Simulation summary

Ni3ScSi2 [C2/m, monoclinic] was studied in r²SCAN, where its theoretical density equals 5.90 g/cm³, its E_compound − E_competing phases equals 7 meV atom⁻¹, its cohesive energy per atom equals 5.31 eV/atom and its density of states at the Fermi energy equals 0.50 per eV per atom.
Within r²SCAN+rVV10, BiDySe3 [R3m, rhombohedral] is found to have a G of 21 GPa and a modulus of elasticity of 52 GPa.
Within r²SCAN, Ge3Sc2Y3(10-10) [P6_3/mcm, hexagonal] is found to have a γ_surf of 1.3 J m-2.
Within r²SCAN, Co12Si7Zr2 [P-6, hexagonal] (remark: the magnetic order is undecided) is found to have a maximum on-site magnetic moment of 1.29 Bohr magnetons, a saturation magnetization of 0.00 T, an absolute spin polarisation at the Fermi level of 0.00 % and an energy of the lowest non-ferromagnetic order relative to the ferromagnetic state of -3 meV per magnetic atom.
Within r²SCAN, UNiOs2 [P4/mmm] is found to have a theoretical density of 18.41 g/cm³, an E_compound − E_competing phases of 13 meV atom⁻¹, a cohesive energy per atom of 6.78 eV/atom and a density of states at the Fermi energy of 0.67 per eV per atom.
Within r²SCAN, Al2GeMn3 [Cmmm, orthorhombic] is found to have a theoretical density of 5.80 g/cm³, an E_compound − E_competing phases of 19 meV atom⁻¹, a cohesive energy per atom of 3.71 eV/atom and a density of states at the Fermi energy of 0.41 per eV per atom.
La3Mn2Sb3O14 [R-3m] was studied in HSE06 (on a learned potential's structures, which DFT didn't relax again where its forces were small, with any size correction from that potential's own relaxations, and in HSE06's lattice), where its E_m (Cu_i, lowest-barrier path, HSE06) equals 1.206 eV.
Within r²SCAN, MgSn(AsO4)2 [C2/m] is found to have a G of 53 GPa and a modulus of elasticity of 130 GPa.